Computed values

- α-cristobalite SiO2 cut along the (101) plane and hydroxylated to 4.9 Q³ Si–OH groups per nm², etch step (*NH)SiF2(CH3) + HCl(g) → *NH2 + SiClF2(CH3)(g) (HCl breaking the last Si-N back bond), lateral cell size: 1.63 nm²: r2SCAN+rVV10 (remark: the saddle covers only a later part of the step) vibrational zero-point correction to ΔE‡ with respect to the pre-reaction adsorption complex 0.13 eV, change in zero-point energy from the separated reactants to the transition state 0.19 eV